Simulation summary

(010)-oriented monoclinic PtPdSi₂ surface (space group P2₁/m, monoclinic), 3.6 Å slab; PBE; work function: 4.91 eV
(100)-oriented tetragonal SrAgCoAs₂ surface (space group P4/nmm, tetragonal), 8.7 Å slab; revPBE; work function: 3.66 eV